First-principles data

Task: estimate the PBEsol + Boltzmann transport with a constant relaxation time result for Na2PdH2 in I4/mmm (crystal structure from r2SCAN) (remark: the same calculation in r2SCAN missed its lab check on Hall coefficients for a constant mean free path; so anisotropic that a polycrystal's value can lie far from the mean).
Answer: low-field ordinary Hall constant at 295 K for a field applied along the a direction (positive if hole-like) -29.3 ×10⁻¹⁰ m³/C, 295 K low-field ordinary Hall coefficient (B along c, electrons negative, holes positive) -9.89 ×10⁻¹⁰ m³/C and ordinary Hall effect (OHE) coefficient averaged over orientations at 295 K (weak field, negative for electrons) -22.8 ×10⁻¹⁰ m³/C

Task: estimate the r2SCAN + SOC + Boltzmann transport with a constant mean free path result for Li2AuTl in F-43m (crystal structure from r2SCAN) (remark: the same calculation in r2SCAN missed its lab check; the lattice has imaginary phonons at 295 K in one or more functionals).
Answer: weak-field ordinary Hall coefficient at 295 K 0.637 ×10⁻¹⁰ m³/C

Q: What does HSE06 + Boltzmann transport with a constant relaxation time give for HfTe3 in P2_1/m (r²SCAN meta-GGA geometry, axes labelled c, a, b from longest to shortest) (remark: the same calculation in r2SCAN missed its lab check on Hall coefficients for a constant mean free path; without dispersion, so weakly bound layers or chains may lie too far apart; so anisotropic that a polycrystal's value can lie far from the mean; numerically unsure, as it hardly conducts in one direction)?
A: The ordinary Hall effect (OHE) coefficient averaged over orientations at 295 K (weak field, negative for electrons) is -15.6 ×10⁻¹⁰ m³/C.

Q: What does PBEsol + Boltzmann transport with electron-phonon scattering give for AuGa2 in Fm-3m (remark: the same calculation in r2SCAN missed its lab check on Hall coefficients for a constant mean free path)?
A: The weak-field ordinary Hall coefficient at 295 K is 1.08 ×10⁻¹⁰ m³/C and the phonon-limited Hall mobility μ_H at 295 K is 11 cm2/V·s.